DFT results

Compound, Symmetry, Case, Functional, Remark, Result
B20 nickel monosilicide, P2_13, -, DFT-PBEsol, -, density of states N(E) averaged over approximately E_F ± 0.2 eV 0.333 states/eV per atom
orthorhombic zirconium ruthenium phosphide, -, "(0 0 1) surface plane, t_film = 10.9 Å", r2SCAN+rVV10, -, density of states N(E) averaged over approximately E_F ± 0.2 eV 0.683 states/eV per atom
L12 PdCu3, -, -, DFT (LDA), -, density of states N(E) averaged over approximately E_F ± 0.2 eV 0.343 states/eV per atom; average Fermi velocity 6.606 10⁵ m/s
LiTiO2, I4_1/amd, -, DFT-PBEsol, -, density of states N(E) averaged over approximately E_F ± 0.2 eV 0.312 states/eV per atom
PtAu, P-6m2, "(11-20) surface, 6.9 Å film", DFT-PBE, -, density of states N(E) averaged over approximately E_F ± 0.2 eV 0.735 states/eV per atom
CrB4, Immm, -, DFT (r2SCAN), -, density of states N(E) averaged over approximately E_F ± 0.2 eV 0.089 states/eV per atom
delta-tungsten mononitride, -, "(11-20) surface plane, t_film = 14.3 Å", DFT-PBE, -, density of states N(E) averaged over approximately E_F ± 0.2 eV 0.522 states/eV per atom
Fe2CoNiB2, Fmm2, "(1 1 0) surface plane, t_film = 7.1 Å", DFT (r2SCAN), -, density of states N(E) averaged over approximately E_F ± 0.2 eV 0.547 states/eV per atom; spin polarisation in the vicinity of the Fermi level -41.94 %; largest atomic spin magnetic moment 2.839 Bohr magnetons
CoIr2, P-3m1, "(0001) surface plane, t_film = 12.7 Å", DFT-PBEsol, -, density of states N(E) averaged over approximately E_F ± 0.2 eV 1.304 states/eV per atom; spin polarisation in the vicinity of the Fermi level -14.78 %; largest atomic spin magnetic moment 1.543 Bohr magnetons
ZnPt, P2_13, -, DFT-PBEsol, -, density of states N(E) averaged over approximately E_F ± 0.2 eV 0.400 states/eV per atom
GeNiSi, F-43m, "(1 1 0) surface plane, t_film = 9.8 Å", DFT (LDA), -, density of states N(E) averaged over approximately E_F ± 0.2 eV 0.339 states/eV per atom
RuNiSi4, P4/mmm, "(1 0 1) surface plane, t_film = 6.4 Å", DFT (r2SCAN), -, density of states N(E) averaged over approximately E_F ± 0.2 eV 0.392 states/eV per atom
Fe4Co, C2/c, "(0 0 1) surface plane, t_film = 8.8 Å", revPBE, doubtful, density of states N(E) averaged over approximately E_F ± 0.2 eV 1.809 states/eV per atom
Ta3Nb2C5, Immm, "(0 1 0) surface plane, t_film = 6.7 Å", DFT-PBEsol, -, density of states N(E) averaged over approximately E_F ± 0.2 eV 0.325 states/eV per atom
MoCo2B4, Immm, "(0 0 1) surface plane, t_film = 18.6 Å", DFT-PBEsol, -, density of states N(E) averaged over approximately E_F ± 0.2 eV 0.363 states/eV per atom
CoPdNi, P3m1, "(11-20) surface plane, t_film = 7.8 Å", vdW-DF2, -, density of states N(E) averaged over approximately E_F ± 0.2 eV 1.146 states/eV per atom; spin polarisation in the vicinity of the Fermi level -75.10 %; largest atomic spin magnetic moment 2.006 Bohr magnetons